* FeCu2Al4 (I4/mmm): optB88-vdW (remark: doubtful: it includes the strain energy of another functional's geometry) structural energy difference relative to the R3m form -13.96 meV per atom
* niobium disulfide (Pa-3): PET-OMAD-S (machine-learned potential) (remark: doubtful: it includes the strain energy of another functional's geometry) structural energy difference relative to the R3m form 429.2 meV per atom
* silver bismuth telluride (P4/mmm): vdW-DF3-opt2 (remark: doubtful: it includes the strain energy of another functional's geometry) structural energy difference relative to the R3m form -81.77 meV per atom
* GaSCl (P21/m): RPA@r2SCAN structural energy difference relative to the R3m form 36.33 meV per atom
* moissanite-6H (silicon carbide), initial symmetry P63mc, configuration 1: TPSS (remark: doubtful: it includes the strain energy of another functional's geometry) structural energy difference relative to the R3m form -0.28 meV per atom
* tungsten dioxide (Fm-3m): MACE-MPA-0 (machine-learned potential) (remark: doubtful: it includes the strain energy of another functional's geometry) structural energy difference relative to the R3m form -636.8 meV per atom
* wurtzite tin carbide: DFT-PBEsol structural energy difference relative to the R3m form -2.03 meV per atom
* CaInI3 (P21/m): DFT-HSE06 (remark: doubtful: it includes the strain energy of another functional's geometry) structural energy difference relative to the R3m form -37.80 meV per atom